Pt4B3 (C2/c), on the lattice of Ni4B3 by r²SCAN -> density of states within about 0.4 eV of the Fermi energy 0.204 states/eV per atom
Ga3N2P (P3m1) by GGA-PBEsol -> density of states within about 0.4 eV of the Fermi energy 0.054 states/eV per atom
Fe3Se4 (C2/m), no spin by LDA -> density of states within about 0.4 eV of the Fermi energy 0.930 states/eV per atom
zirconium diphosphide (ZrP2) (Pnma), -1.5% uniaxial strain along [010], other dimensions held by GGA-PBEsol (remark: doubtful: the average over energy may be far from the value at the Fermi level itself, and can even change the other way) -> density of states within about 0.4 eV of the Fermi energy 0.185 states/eV per atom
Zr2Fe3Ge (P6_3/mmc), +2% uniaxial strain along [0001] by GGA-PBE -> density of states within about 0.4 eV of the Fermi energy 0.628 states/eV per atom, spin polarization near the Fermi level -5.09 %, largest single-site spin moment (m_max) 1.814 μB, strain energy 4.230 meV atom⁻¹, applied uniaxial stress (σ > 0 for tension) 4.503 GPa
PbTaCSn (P3m1) by LDA -> density of states within about 0.4 eV of the Fermi energy 0.573 states/eV per atom
ordered Sn0.25Si0.75 (P3m1), +1.5% shear strain between [11-20] and [0001] by GGA-PBEsol -> density of states within about 0.4 eV of the Fermi energy 0.176 states/eV per atom, strain energy 0.548 meV atom⁻¹, τ 0.499 GPa
Sn5Ge (Cm), +3.6% biaxial strain in the (010) plane, other dimensions held by GGA-PBEsol -> density of states within about 0.4 eV of the Fermi energy 0.145 states/eV per atom, strain energy 24.35 meV atom⁻¹, average in-plane stress (σ_xx + σ_yy)/2 (tensile > 0) 3.038 GPa
Zr3MoSe4Te4 (P3m1), on the lattice of W3MoSe4Te4 by rev-vdW-DF2 (remark: doubtful) -> density of states within about 0.4 eV of the Fermi energy 0.600 states/eV per atom
WV2ReS8 (Pmm2) by r²SCAN+D3(BJ) -> density of states within about 0.4 eV of the Fermi energy 0.258 states/eV per atom
Si (C2/m), at 10 GPa by GGA-PBE -> density of states within about 0.4 eV of the Fermi energy 0.357 states/eV per atom, relative enthalpy ΔH vs. the Pm-3m polymorph -21.06 meV atom⁻¹
Ge2Si5C5 (Cm), at 4 GPa by GGA-PBE (remark: doubtful: the cells may differ in a second way, such as a distortion that only some of them made, so their differences needn't come from the stated change) -> density of states within about 0.4 eV of the Fermi energy 0.270 states/eV per atom
Nb2AsP (Cm) by LDA -> density of states within about 0.4 eV of the Fermi energy 0.274 states/eV per atom
La11Ni4In9 (Cmmm), +3.38% shear strain between [001] and [010] by GGA-PBEsol -> density of states within about 0.4 eV of the Fermi energy 0.740 states/eV per atom, strain energy 3.582 meV atom⁻¹, τ 1.290 GPa
InLiO (P4/mmm) by LDA -> density of states within about 0.4 eV of the Fermi energy 0.157 states/eV per atom
MnPd5Ni6 (P4/mmm) by MS2 -> density of states within about 0.4 eV of the Fermi energy 0.867 states/eV per atom, spin polarization near the Fermi level -49.34 %, largest single-site spin moment (m_max) 3.551 μB
Hf3Nb4C3N4 (Cm), +1% uniaxial strain along [010] by r²SCAN -> density of states within about 0.4 eV of the Fermi energy 0.316 states/eV per atom, strain energy 1.499 meV atom⁻¹, applied uniaxial stress (σ > 0 for tension) 4.245 GPa
TiTa2Al9 (Fmmm) by GGA-PBE -> density of states within about 0.4 eV of the Fermi energy 0.265 states/eV per atom
Ti4Co7Ge6 (Im-3m) by r²SCAN -> density of states within about 0.4 eV of the Fermi energy 0.540 states/eV per atom
HfMoTi (Pnma), at 10 GPa by LDA -> density of states within about 0.4 eV of the Fermi energy 1.016 states/eV per atom
indium (In) (R-3m) by GGA-PBEsol (remark: doubtful) -> density of states within about 0.4 eV of the Fermi energy 0.454 states/eV per atom
NbW3Se8 (Pmm2) by rev-vdW-DF2 (remark: doubtful) -> density of states within about 0.4 eV of the Fermi energy 0.270 states/eV per atom
Mo2WS9 (P-3m1) by r²SCAN -> density of states within about 0.4 eV of the Fermi energy 0.645 states/eV per atom
Mn3SnO (P-4m2) by optB88-vdW -> density of states within about 0.4 eV of the Fermi energy 0.822 states/eV per atom, largest single-site spin moment (m_max) 3.782 μB
ordered Zr0.75Ti0.25N (I4/mmm) by GGA-PBEsol -> density of states within about 0.4 eV of the Fermi energy 0.382 states/eV per atom, ΔE vs. P4/mmm order 3.013 meV atom⁻¹
Fe5CoB6 (Amm2), +2.4% biaxial strain in the (100) plane by GGA-PBE -> density of states within about 0.4 eV of the Fermi energy 0.737 states/eV per atom, spin polarization near the Fermi level -41.04 %, largest single-site spin moment (m_max) 1.606 μB, average in-plane stress (σ_xx + σ_yy)/2 (tensile > 0) 7.965 GPa
Na2PF (P3), +1.5% uniaxial strain along [0001] by GGA-PBEsol -> density of states within about 0.4 eV of the Fermi energy 0.387 states/eV per atom, strain energy 0.456 meV atom⁻¹, applied uniaxial stress (σ > 0 for tension) 0.628 GPa
ZnTe5 (Pmna) by optB88-vdW (remark: doubtful) -> density of states within about 0.4 eV of the Fermi energy 0.526 states/eV per atom
VMo4Si10 (I4/mmm) by revTPSS -> density of states within about 0.4 eV of the Fermi energy 0.201 states/eV per atom
RhCoCuNi (C2) by r²SCAN -> density of states within about 0.4 eV of the Fermi energy 0.898 states/eV per atom, spin polarization near the Fermi level -60.68 %, largest single-site spin moment (m_max) 2.151 μB
TiMoN2 (P-6), -0.8% biaxial strain in the (0001) plane by GGA-PBEsol -> density of states within about 0.4 eV of the Fermi energy 0.291 states/eV per atom, strain energy 2.659 meV atom⁻¹, average in-plane stress (σ_xx + σ_yy)/2 (tensile > 0) -5.018 GPa
HfTaMoC3 (P-3m1) by SCAN -> density of states within about 0.4 eV of the Fermi energy 0.337 states/eV per atom